Computed values

* underdense amorphous InGaZnO4 of density 4.75 g/cm³, O atom (neighbours In at 2.09 Å (which has 5 O), In at 2.12 Å (5 O), In at 2.15 Å (4 O); 2.46 Å from the defect) at an O vacancy (charge 0; the missing O was bonded to 3 In; nearest metals In at 1.7 Å, In at 1.9 Å, In at 2.0 Å, Zn at 3.1 Å and Zn at 3.4 Å): HSE06 ΔSCF on r2SCAN geometries (remark: not checked against measurements; a learned potential made the glass) O 1s core-level binding energy shift relative to the O average in the defect-free film -0.78 eV